First-principles data

[r²SCAN+U+rVV10] WMoCl6 (space group P-31c): magnetization M = 0.00 μ_B/atom
[DFT (r2SCAN)] orthorhombic LiTiRuO4 (space group No. 44): formation energy = -2.29 eV per atom
[r²SCAN+rVV10] monoclinic Tl2PoSe4 (space group No. 12): mean atomic volume = 29.8 Å³/atom
[DFT (r2SCAN)] BaLaCuMnO6 (space group F-43m): formation energy = -2.33 eV per atom
[r²SCAN+rVV10] tetragonal KSn2Cl5 (space group No. 140): volumetric mass density = 3.50 g/cm³, E_compound − E_competing phases = -16 meV per atom, E_coh = 3.32 eV per atom
[DFT (r2SCAN)] hexagonal CsTiCl3 (space group No. 194): max. atomic moment = 1.38 μ_B, magnetic polarization J = 0.00 T
[DFT-PBE] tetragonal TiB4F3 (space group No. 123): volumetric mass density = 2.67 g/cm³, E_compound − E_competing phases = 1503 meV per atom, E_coh = 4.52 eV per atom, density of states at the Fermi level = 0.57 per eV per atom
[r²SCAN+rVV10] orthorhombic RbVSe2 (space group No. 70): volumetric mass density = 4.04 g/cm³, E_compound − E_competing phases = 64 meV per atom, E_coh = 3.93 eV per atom